First-principles data

At the r2SCAN level, the strontium manganese sulfide SrMn2S4 (Fdd2, No. 43) (temp. 300 K) shows a median phonon MFP for thermal transport of 35 nm, a median group velocity v_g of the heat carriers of 2.2 km s⁻¹ and a median relaxation time of heat-carrying phonons of 14 ps.
At the r2SCAN+U level, the calcium vanadium oxide Ca2VO3 (P-3m1, No. 164) (temp. 600 K) shows a lattice component of thermal conductivity (κ_l) of 12 W m⁻¹ K⁻¹, an isotopically pure κ_ph of 12 W m⁻¹ K⁻¹, a polycrystalline lattice thermal conductivity (100 nm grain size) of 8.6 W m⁻¹ K⁻¹, a lattice thermal diffusivity (D_lat) of 3.6 mm²/s, a ρc_v of 3.20 MJ/(m³ K) and an anharmonic linewidth/frequency (heat-capacity-weighted, %) of 2.2.
At the r2SCAN level, CuAl3P2Se2 (P-4m2, No. 115) (temp. 300 K) shows an ω at 50% κ_ph accumulation of 51 cm-1 and an ω at 90% κ_ph accumulation of 218 cm-1.
At the r2SCAN level, Ca4P6N12S (I-43m, No. 217) shows a largest linear electro-optic coefficient of 0.99 pm/V, a max. electro-optic FOM (n³r) of 7.29 pm/V, a maximum electro-optic figure of merit n³r/ε (ε along the field) of 0.67 pm/V and a RI of 1.943.
According to r2SCAN, ramsdellite TiO2 (Pnma, No. 62) (temp. 300 K) has a median phonon MFP for thermal transport of 24 nm, a median group velocity v_g of the heat carriers of 3.7 km s⁻¹ and a median relaxation time of heat-carrying phonons of 5.9 ps.
At the r2SCAN level, the zinc gallium selenide Zn3Ga2Se6 (R3, No. 146) (temp. 600 K) shows a 100 × F_cubic/F_harmonic at classical thermal displacements of 28, a percent of heat-carrying phonon scattering due to four-phonon processes of 14 and a wave-like tunneling share of κ_L in percent of 6.
According to r2SCAN+rVV10 and r2SCAN, CaLaPS (R3m) (remark: signs depend on the cell's orientation) has a piezoelectric polarisation per unit strain, e15 of -0.10 C m⁻², a piezoelectric polarisation per unit strain, e22 of 0.08 C m⁻², a piezoelectric polarisation per unit strain, e31 of 0.08 C m⁻² and a piezoelectric polarisation per unit strain, e33 of -0.01 C m⁻².
According to r2SCAN, the aluminum nitride AlN (R3m, No. 160) (temp. 600 K) has a phonon thermal conductivity in the a direction inside one 100 nm grain of 57 W m⁻¹ K⁻¹, a κ_L along b in a single 100 nm grain of 57 W m⁻¹ K⁻¹ and a c-axis κ_ph within one 100 nm crystallite of 41 W m⁻¹ K⁻¹.
At the HSE06 with spin–orbit coupling level, p-type conduction in yttrium copper antimonide Y3Cu3Sb4 (I-43d, No. 220) shows a S (600 K, doping 1e+18 cm⁻³) of 302 μV K⁻¹, a S (600 K, doping 1e+19 cm⁻³) of 424 μV K⁻¹, a S (600 K, doping 1e+20 cm⁻³) of 238 μV K⁻¹ and a S (600 K, doping 1e+21 cm⁻³) of 85 μV K⁻¹.
At the r2SCAN with spin–orbit coupling level, SrBiCuOSe2 (P21/m) (remark: The undoped crystal's own electrons and holes change the coefficient by 10 μV/K or more up to 10¹⁸ per cm³ at 600 K and up to 10¹⁹ at 900 K, and the second set's often at heavier doping and lower temperature too. Those values, of which some even have their sign reversed, hang on the gap, and on giving electrons and holes the same relaxation time. r2SCAN usually makes a gap too narrow. HSE06 gives these bands a gap of 1.40 eV) shows a thermopower S (undoped, T = 600 K) of -458 μV K⁻¹ and a thermopower S (undoped, T = 900 K) of -301 μV K⁻¹.
According to r2SCAN+rVV10, Ag2ZnSiTe4 (I-4, No. 82) has a √⟨u²⟩ per Cartesian component for Ag at 298 K of 0.174 Å, a √⟨u²⟩ per Cartesian component for Zn at 298 K of 0.141 Å, a √⟨u²⟩ per Cartesian component for Si at 298 K of 0.110 Å and a √⟨u²⟩ per Cartesian component for Te at 298 K of 0.127 Å.
At the HSE06 with spin–orbit coupling level, p-type conduction in spinel ZnIn2O4 (Fd-3m, No. 227) shows a maximum S²σ/τ at 300 K of 39 ×10¹⁰ W/(m K² s), a maximum S²σ/τ at 600 K of 46 ×10¹⁰ W/(m K² s) and a maximum S²σ/τ at 900 K of 50 ×10¹⁰ W/(m K² s).
At the r2SCAN+rVV10 level, VSb2Se4 (C2/m, No. 12) (temp. 300 K) shows a frequency at which the normalised accumulated lattice thermal conductivity for 100 nm crystallites reaches 50% of 42 cm-1 and a frequency at which the normalised accumulated lattice thermal conductivity for 100 nm crystallites reaches 90% of 105 cm-1.
According to r2SCAN+rVV10, δ-Sb2Te (temp. 300 K) (remark: Its ground state's k-mesh showed a gap that its calculated bands lack, so these runs had an insulator's smearing and k-points, and their numbers may be far off) has a median phonon MFP for thermal transport of 11 nm, a median group velocity v_g of the heat carriers of 1.3 km s⁻¹ and a median relaxation time of heat-carrying phonons of 9.1 ps.
According to r2SCAN with spin–orbit coupling, p-type conduction in yttrium gallium telluride YGaTe3 (Ama2, No. 40) (remark: The undoped crystal's own electrons and holes change the coefficient by 10 μV/K or more up to 10¹⁸ per cm³ at 600 K and up to 10¹⁹ at 900 K, and the second set's often at heavier doping and lower temperature too. Those values hang on the gap, and on giving electrons and holes the same relaxation time. r2SCAN usually makes a gap too narrow. HSE06 gives these bands a gap of 0.84 eV) has a maximum S²σ/τ at 300 K of 3.7 ×10¹⁰ W/(m K² s), a maximum S²σ/τ at 600 K of 8.3 ×10¹⁰ W/(m K² s) and a maximum S²σ/τ at 900 K of 13 ×10¹⁰ W/(m K² s).
According to r2SCAN and r2SCAN+rVV10, LaPdBi (F-43m) has a largest linear electro-optic coefficient of 7.02 pm/V, a max. electro-optic FOM (n³r) of 577 pm/V, a maximum electro-optic figure of merit n³r/ε (ε along the field) of 27.0 pm/V and a RI of 4.349.